Calculated properties

a zirconium(IV) silicate(110) slab in I41/amd (9.3 Å film) was studied in PBE, where its EA equals 3.36 eV.

Within PBE0@PBE, Se substituting for N in a sheet of BN (1 in 16) (remark: doubtful) is found to have an EA of 1.73 eV.

Within LAK, an InAl4P3As2(11-20) slab in R3m (8.0 Å film) is found to have an EA of 3.97 eV.

A freestanding sheet of gallium monotelluride in R3m (2 layers) was studied in HSE06@PBE (remark: doubtful), where its EA equals 3.77 eV.

a CuPt-ordered In2PAs(11-20) slab (6.3 Å film) was studied in PBE, where its EA equals 4.54 eV.

Within HSE06, a sheet of AlCl3 in C2/m (2 layers) is found to have an EA of 2.02 eV.

A freestanding sheet of indium monoiodide was studied in PBEsol, where its EA equals 2.87 eV.

A freestanding sheet of BiInSe3 in R3m (2 layers) was studied in LDA (remark: doubtful), where its EA equals 4.84 eV.